First-principles data

- Pd₃Zn (Pm3̄m), +1.5% biaxial (001) strain at constant perpendicular cell length: r2SCAN wavenumber of the lowest-lying optical phonon at the Brillouin zone centre (negative if imaginary) 120.3 cm⁻¹
- Sc₂CuAl₃ (P6̄m2): MACE-MPA-0 (machine-learned potential) wavenumber of the lowest-lying optical phonon at the Brillouin zone centre (negative if imaginary) -51.67 cm⁻¹
- CaMg2Au2 (I4/mmm): r2SCAN wavenumber of the lowest-lying optical phonon at the Brillouin zone centre (negative if imaginary) 68.74 cm⁻¹
- spinel MgTi₂O₄: GFN1-xTB (tight binding) wavenumber of the lowest-lying optical phonon at the Brillouin zone centre (negative if imaginary) 71.76 cm⁻¹